Simulation summary

PBEsol on HSE06 geometries gives Ge on Y's site next to interstitial O in cubic Y2O3 [Ia-3] (charge 0, spin 1/2, on the Y site with 6 O at a mean 2.28 Å, about C1 symmetry, nucleus: Y with 7 O at 2.18 to 2.61 Å, 2.18 Å from the atom with the most spin) (remark: this charge is never the stable one; the isotropic part lacks core polarization) an isotropic HFCC of ⁸⁹Y of 1.74 MHz and an Y-89 axial HFCC b (A∥ = a_iso + 2b) of -0.47 MHz.
LAK on r²SCAN geometries predicts that an In atom (neighbours O at 2.07, 2.12, 2.13, 2.15 and 2.19 Å; nearest metal Ga at 3.05 Å; 4.55 Å from the defect) at an O vacancy (charge +1; the missing O was bonded to 3 Ga; nearest metals Ga at 1.9 Å, Ga at 2.0 Å, Ga at 2.4 Å, Ga at 2.9 Å and In at 3.7 Å) in a-InGaO (In:Ga = 1:5) (remark: a learned potential made the glass; this form is never the stable one in HSE06) has an atomic s spin population ρs in the PAW sphere of 0.002 electrons, a p component of the local spin magnetization in the PAW sphere of 0.001 electrons and a d-orbital spin population in the atom's PAW sphere of 0.001 electrons.